Q: What does r2SCAN with HSE06 band edges give for O on F's site in Ca4Si2O7F2 (space group P21/c) (site 4e at 0.43 0.51 0.6, in the growth that favours it most)?
A: The formation energy with the Fermi level at midgap is 0.25 eV.

Q: What does DD-RSH-CAM give for antisite Cu on the Cd sublattice in CuCdGaS3 (space group Cm)?
A: The (0/−) acceptor level above the valence band is 1.06 eV and the (0/−) acceptor level below the conduction band is 0.94 eV.

Task: estimate the r²SCAN result for Mg5AgAu2 (space group Pbam).
Answer: EFG asymmetry parameter η at the Ag site 0.14, principal component of the electric field gradient at the gold site -4.44 ×10²¹ V/m², EFG asymmetry parameter η at the Au site 0.69, magnitude of CQ(Au) 58.7 MHz and highest pure quadrupole resonance frequency of gold 31.6 MHz

Task: estimate the r2SCAN with spin–orbit coupling result for LaTiPt2Zn (space group I-4m2).
Answer: magnetocrystalline anisotropy coefficient -0.63 MJ/m³ and magnetocrystalline anisotropy energy -0.39 meV per magnetic atom

Task: estimate the r2SCAN+U+rVV10 result for K2EuCuCl6 (space group P-1).
Answer: occupied Cu 3d band center relative to the Fermi level -2.83 eV, electron occupation of the 3p subshell per chlorine atom 5.6 and occupied Cl 3p band center relative to the Fermi level -3.09 eV

Task: estimate the HSE result for an interstitial Ag atom in amorphous Zr–Al–O (18.2 at.% Zr, 18.2 at.% Al and 63.6 at.% O) (average over sites) (remark: this method missed its lab check; a learned potential made the glass).
Answer: E_vert(+3→+2) referenced to the valence band maximum 3.25 eV, vertical CTL (+3 → +2) depth from the CBM 2.04 eV, E_vert(+2→+1) referenced to the valence band maximum 1.99 eV, vertical CTL (+2 → +1) depth from the CBM 3.28 eV, E_vert(0→+1) referenced to the valence band maximum 2.74 eV and vertical CTL (0 → +1) depth from the CBM 2.59 eV

Task: estimate the r2SCAN with HSE06 band edges result for substitutional vanadium on the Si site in BaSi2O2N2 (space group Pbcn) (Δμ at the growth limit of lowest defect ΔHf).
Answer: E_f(q = +1, EF = E_VBM) -0.83 eV

Task: estimate the r²SCAN result for kesterite Ag2ZnSnS4.
Answer: polaron effective mass mp* (holes) 0.71 m_0

Task: estimate the r2SCAN with HSE06 band edges result for antisite Ba on the In sublattice in Ba3In2O6 (space group I4/mmm) (Δμ at the growth limit of lowest defect ΔHf) (remark: further charges may be stable).
Answer: E_f(q = -1, EF = E_VBM) 2.94 eV

Task: estimate the r²SCAN result for Ba3ScIr2O9 (space group P-3m1).
Answer: Fermi-level DOS including spin-orbit effects 0.26 per eV per atom

Task: estimate the r2SCAN+rVV10 with HSE06 band edges result for antisite Bi on the Te sublattice in Bi2WO4(TeO3)2 (space group C2/c) (Δμ at the growth limit of lowest defect ΔHf).
Answer: E_f(q = +2, EF = E_VBM) 1.45 eV

Q: What does HSE06 with spin–orbit coupling give for In0.1875Ga0.8125N/Al0.75Ga0.25N on GaN(0001) (remark: this method failed a lab check: barrier for holes)?
A: The Ev(In0.1875Ga0.8125N) - Ev(Al0.75Ga0.25N) is 0.600 eV.

Q: What does r2SCAN with HSE06 band edges give for Ti on Sr's site in SrTiO3 (space group R-3c) (remark: further charges may be stable; By its imaginary polar vibration the perfect crystal would distort at 0 K, and these numbers are for the undistorted form)?
A: The ΔEb (classical, nonradiative hole capture, q = +1) is 1.10 eV.

Task: estimate the r²SCAN result for the 193Ir nuclear gamma resonance (NGR) spectrum of V2RhIr (space group Cmmm).
Answer: QS(Ir) 1.42 mm/s and principal component of the electric field gradient at the iridium site 8.15 ×10²¹ V/m²

Q: What does r2SCAN with HSE06 band edges give for substitutional W on the Sb site in ScTiSbO6 (space group P-31c) (Δμ at the growth limit of lowest defect ΔHf)?
A: The E_f(q = +1, EF = E_VBM) is -3.03 eV, the E_f(q = 0, EF = E_VBM) is 0.58 eV and the E_f(q = -1, EF = E_VBM) is 4.38 eV.

Q: What does r2SCAN with spin–orbit coupling give for TiNb6V (space group Cmmm)?
A: The Ti orbital moment for magnetization along the b axis is -0.026 Bohr magnetons, the orbital moment per Ti atom (M ∥ a) is -0.025 Bohr magnetons and the orbital moment per V atom (M ∥ a) is -0.050 Bohr magnetons.